A Si atom (bonded to H, and to 3 W of the surface) of intact adsorbed SiH4 on bare W(110) (coverage 0.88 per nm²) was studied in PBEsol ΔSCF on r²SCAN+rVV10 geometries (remark: not checked against measurements; partly dissociated, with a bond stretched by over 18%; at best metastable, as a reacted form is lower), where its XPS chemical shift of Si 2p3/2 vs. Si bonded to 4 H in SiH4(g) (adsorbate-free surface work function added) equals -1.96 eV.
Within r²SCAN on HSE06 geometries, the hydrogen-nitrogen pair (H_i–N_B) in hexagonal BN (at the measured lattice, charge -2, spin 1/2, about C1 symmetry, nucleus: N with 1 N at 1.35 Å and 2 B at 1.44 to 1.51 Å, 1.35 Å from the atom with the most spin) (remark: in a test radical the isotropic part was over 25% off the all-electron value) is found to have an isotropic hyperfine parameter A_iso of ¹⁴N of 51.5 MHz and an axial part b of the ¹⁴N hyperfine interaction (A∥ = a_iso + 2b) of 21.0 MHz.
Within HSE06 on r²SCAN geometries, a Ga atom (bonded to 4 O at 1.81 to 1.83 Å) in a-In-Ga-O (cation ratio In:Ga = 2:1) (defect-free, quenched sample 3) (remark: such values missed their lab check; a learned potential made the glass) is found to have a nuclear quadrupole coupling constant C_Q of ⁷¹Ga of 18.5 MHz.
The reaction O(surface) + 2 HF(g) → 2 F(surface) + H2O(g) on originally bare (010) face of alpha-MoO3 with 3.1 oxygen atoms removed per square nanometer and 2 F put in place of each (1.29 nm² cell) was studied in RPBE//r²SCAN+rVV10 (remark: not checked against measurements; the slab may be too thin), where its average reaction energy from 1.5 per nm² to this coverage equals -0.72 eV.
Within harmonic transition-state theory on optB88-vdW//rev-vdW-DF2, CH2CC* → CHCC* + H* on θ-CuAl2(101) (Al/Cu-terminated) (remark: the same calculation in rev-vdW-DF2 missed its lab check on barriers; the surface itself rearranges; the barrier may be far too high, as the path may not begin at the reactant's lowest pose) is found to have a log10(k1/s⁻¹), forward step, T = 200 °C of -0.8, a log10(k1/s⁻¹), forward step, T = 300 °C of 1.7, a log10(k1/s⁻¹), forward step, T = 400 °C of 3.5 and a log10(k_rev/s⁻¹) at 300 °C, per site at unit coverages of 3.6.
Within RPBE, tin at the Σ13 (31-40)[0001] symmetric tilt boundary of hexagonal close-packed Ru (one solute atom per 0.83 nm²) (remark: only its sign in r2SCAN was checked against measurements; the host has moments that may be an artifact) is found to have a Rice-Wang ΔW_sep per solute, no solute migration to a better surface site after cleavage (< 0 embrittling) of -1.21 eV.
The zinc-yttrium pair (Zn_Al–Y_Al) in wurtzite AlN (charge 0, spin 1/2, about Cs symmetry, nucleus: Al with 4 N at 1.85 to 1.91 Å, 3.38 Å from the atom with the most spin, mean of 2 alike) was studied in DD-PBE0 on HSE06 geometries (remark: the sign means little, as η is near 1), where its ²⁷Al quadrupolar coupling constant equals 3.34 MHz.
AlN in the P63mc structure containing 6.7×10²⁰ germanium impurities per cubic centimeter on 1.39% of the aluminum lattice positions (periodic array of neutral dopants, at the undoped r2SCAN lattice, no spin-orbit coupling) was studied in r2SCAN (remark: not checked against measurements; the conduction band edge is ill-defined), where its minority-spin energy shift of the lowest split CBM component (doped minus undoped) equals -0.434 eV, its spectral weight carried by the lowest level split from the bottom of the conduction band, for minority spin equals 42 %, its energy shift on doping of the second-lowest component of the split conduction band minimum in the minority-spin channel equals 0.202 eV and its CBM spectral weight in the second lowest of its split levels (minority spin) equals 56 %.
SiF3 on Pt(111) was studied in rev-vdW-DF2 (remark: this method missed its lab check), where its formation energy (gas-phase references: HF, SiH4, H2) equals -5.16 eV.
Within DD-PBE0 on HSE06 geometries, the hydrogen-titanium pair (H_i–Ti_Si) in 4H-SiC (4H polytype, charge 0, spin 1/2, on the quasi-cubic site of Si, about Cs symmetry, nucleus: Si with 4 C at 1.84 to 1.93 Å, 2.83 Å from the atom with the most spin) (remark: this charge is never the stable one) is found to have a ∫(ρ↑ − ρ↓) dV over the atom's Voronoi cell of 0.017 electrons.
The reaction CoCl2(CO)* + 2 H* (on O) → Co vacancy holding 2 H + CoCl2(CO)(g) at a top Co atom (originally bonded to 5 O) on clean CoO(100) (1.42 nm² cell) was studied in rev-vdW-DF2//r²SCAN+rVV10 (remark: not checked against measurements; a state may be metastable; a structure isn't fully relaxed; another spin state is close in energy; its electronic state is in doubt), where its desorption energy of the volatile etch product equals 3.11 eV.
a single Sn adatom at an A step (with a square microfacet) of Co(0001) was studied in RPBE, where its step-foot site energy referenced to the terrace equals -0.606 eV.